CdHg4SeS4 (space group P1, No. 1) by DFT-PBEsol -> mixing enthalpy with respect to I-4 CdHg4Se5 and I-4 CdHg4S5 2.583 meV atom⁻¹